- Sb2Te(0001) [P-3m1] on top of SrTiO3(110) [Pm-3m]: r²SCAN+rVV10 minimum interfacial distance 3.11 Å, interface dipole 0.16 eV
- TiC(100) [Fm-3m] on top of CuI(10-10) [P6_3mc]: r²SCAN+rVV10 minimum interfacial distance 1.92 Å, interface dipole -0.48 eV
- Pmn21 WTe2(001) on F-43m GaP(110): r²SCAN+rVV10 minimum interfacial distance 3.54 Å, interface dipole -0.12 eV
- Nb2C(011) [Pnma] on top of Hg2GeSe4(001) [I-4]: r²SCAN+rVV10 minimum interfacial distance 2.56 Å, interface dipole -0.79 eV
- YP(100) [Fm-3m] on top of Ga2AsP(001) [P-4m2] [zincblende (100)]: r²SCAN+rVV10 minimum interfacial distance 2.75 Å, interface dipole -1.03 eV
- NiMnSb(100) [F-43m] on top of MgRh2O4(100) [Fd-3m]: r²SCAN+rVV10 minimum interfacial distance 1.94 Å, interface dipole -0.82 eV
- P4/mmm NbIr(100) on P-3m1 Ho2O2Se(01-11): r²SCAN+rVV10 minimum interfacial distance 2.08 Å, interface dipole 1.14 eV
- ZrTe3(10-1) [P2_1/m] on top of GaN(110) [F-43m]: r²SCAN+rVV10 minimum interfacial distance 2.15 Å, interface dipole -0.26 eV
- Zr2Ni(110) [I4/mcm] on top of K2Pt(111) [Fm-3m]: r²SCAN+rVV10 minimum interfacial distance 2.59 Å, interface dipole 2.31 eV
- NbSe2(0001) [P6_3/mmc] on top of RbSmS2(10-14) [R-3m]: r²SCAN+rVV10 minimum interfacial distance 3.29 Å, interface dipole 0.98 eV
- SrMg(110) [Pm-3m] on top of MnTiO3(10-14) [R-3]: r²SCAN+rVV10 minimum interfacial distance 2.00 Å, interface dipole -0.87 eV
- PdCoO2(01-12) [R-3m] on top of ScF3(110) [Pm-3m]: r²SCAN+rVV10 minimum interfacial distance 1.87 Å, interface dipole -2.08 eV
- Zr2InN(0001) [P6_3/mmc] on top of Ho2O2Se(0001) [P-3m1]: r²SCAN+rVV10 minimum interfacial distance 2.23 Å, interface dipole 2.36 eV
- CrSi2(10-10) [P6_222] on top of In4Te3(010) [Pnnm]: r²SCAN+rVV10 minimum interfacial distance 2.58 Å
- ScAl3(100) [Pm-3m] on top of SiC(110) [F-43m]: r²SCAN+rVV10 minimum interfacial distance 2.00 Å, interface dipole -0.62 eV
- I4/mmm NbGa3(101) on P63mc ZnS(10-10) [4H polytype]: r²SCAN+rVV10 minimum interfacial distance 2.36 Å, interface dipole -0.66 eV
- BaAg2(011) [Imma] on top of BN(0001) [P6_3/mmc]: r²SCAN+rVV10 minimum interfacial distance 3.28 Å, interface dipole 0.58 eV
- ZrW2(111) [Fd-3m] on top of InSb(111)A [F-43m]: r²SCAN+rVV10 minimum interfacial distance 2.82 Å, interface dipole 1.10 eV
- P4/mmm NbIr(101) on Pmc21 AlGaN2(100) [wurtzite (11-20)]: r²SCAN+rVV10 minimum interfacial distance 1.99 Å, interface dipole -0.13 eV
- Al(100) [Fm-3m] on top of GeAsSe(001) [Pnna]: r²SCAN+rVV10 minimum interfacial distance 2.45 Å, interface dipole -0.49 eV
- P-6m2 WN(0001) on R-3m Ba3As2O8(0001): r²SCAN+rVV10 minimum interfacial distance 2.25 Å, interface dipole 5.49 eV
- P42/mnm RuO2(100) on I4/mmm Ba2ZnN2(001): r²SCAN+rVV10 minimum interfacial distance 2.54 Å, interface dipole 4.07 eV
- TiAl3(101) [I4/mmm] on top of InSe(0001) [P-6m2]: r²SCAN+rVV10 minimum interfacial distance 2.39 Å, interface dipole -0.71 eV
- PtGe(001) [Pnma] on top of Pr2O2Te(101) [I4/mmm]: r²SCAN+rVV10 minimum interfacial distance 1.83 Å, interface dipole 2.29 eV
- P63/mmc La(0001) on P63/m Si3N4(0001): r²SCAN+rVV10 minimum interfacial distance 2.44 Å, interface dipole -1.16 eV
- Fm-3m Ag(111) on P-3m1 CaMg2N2(0001): r²SCAN+rVV10 minimum interfacial distance 2.72 Å, interface dipole 1.47 eV
- Sr2Nb5O9(001) [P4/mmm] on top of LiCoO2(10-14) [R-3m]: r²SCAN+rVV10 minimum interfacial distance 2.04 Å, interface dipole -0.72 eV
- ThSe(100) [Fm-3m] on top of NaMgAs(001) [P4/nmm]: r²SCAN+rVV10 minimum interfacial distance 2.64 Å, interface dipole 1.51 eV
- ScPd3(100) [Pm-3m] on top of Cu2CdSnS4(001) [I-42m]: r²SCAN+rVV10 minimum interfacial distance 2.45 Å, interface dipole -0.66 eV
- SmRh(100) [Pm-3m] on top of ScN(100) [Fm-3m]: r²SCAN+rVV10 minimum interfacial distance 2.17 Å, interface dipole 0.68 eV
- TaN(100) [Fm-3m] on top of Zn2V2O7(021) [C2/m]: r²SCAN+rVV10 minimum interfacial distance 1.92 Å, interface dipole -2.50 eV
- ZrSiSe(001) [P4/nmm] on top of Bi2S3(100) [Pnma]: r²SCAN+rVV10 minimum interfacial distance 3.24 Å, interface dipole 0.07 eV